Computed values

We ran DFT (r2SCAN) on NiCo4 (I4/m, no. 87) and found that its absolute value of eQV_zz/h at the nickel nucleus is 0.408 MHz and its highest nuclear quadrupole resonance frequency of nickel is 0.204 MHz.
We ran r²SCAN+U on RbFeF4 (P4/mbm) and found that its maximum sphere-projected spin moment is 4.03 Bohr magnetons and its E(best non-AM order) − E(best AM order) is -1.0 meV per magnetic atom.
When Ni12Fe3Si (P4/mmm, no. 123) is calculated with DFT (r2SCAN), the Fe 3d projected DOS at the Fermi level (states/eV per Fe atom) is 0.22, the Ni 3d projected DOS at the Fermi level (states/eV per Ni atom) is 0.66 and the Si 3p projected DOS at the Fermi level (states/eV per Si atom) is 0.21.
When d-type potassium trifluorocuprate(II) is calculated with r²SCAN+U, the average K Bader charge is 0.90 e, the average Cu Bader charge is 1.43 e and the average F Bader charge is -0.78 e.